Calculated properties

With PBE0, we obtain for a 2D sheet of Pt3S2Se4 (space group No. 12) (N = 2 layers) a calculated band gap of 1.5 eV. Calculations on a sheet of InGaS2 (space group R3m) (3 layers) with vdW-DF yield a calculated band gap of 1.3 eV. Calculations on the (11-20) surface plane of CuPt-ordered AlGaAs2 (slab thickness = 12.2 Å) with WC yield a calculated band gap of 1.0 eV. With SCAN, we obtain for Ba2Sr2Zr2SnPbO12 (space group P-4m2) a calculated band gap of 2.8 eV.